Calculated properties

LaYPt₄Ge₄ [P4mm] | r2SCAN meta-GGA | Fermi-level density of states 0.50 per eV per atom
K₄TlCe₃Se₈ [R3̄m] | r2SCAN+rVV10 | Fermi-level density of states 1.01 per eV per atom
Sr2CuZn7 [P-4m2] | r2SCAN meta-GGA | Fermi-level density of states 0.48 per eV per atom
Ba5Au2Ga2 [Cmce] | r2SCAN meta-GGA | Fermi-level density of states 0.80 per eV per atom
Ca₂CuZn₃ [Fmmm] | r2SCAN meta-GGA | Fermi-level density of states 0.52 per eV per atom
MnPt₉Ge₂ [P4/mmm] | r2SCAN meta-GGA | Fermi-level density of states 0.57 per eV per atom
Ti₅Sb₃Se [P6₃/mcm] | r2SCAN meta-GGA | Fermi-level density of states 0.79 per eV per atom
CaPd₂Al₃ [P6/mmm] | r2SCAN meta-GGA | Fermi-level density of states 0.51 per eV per atom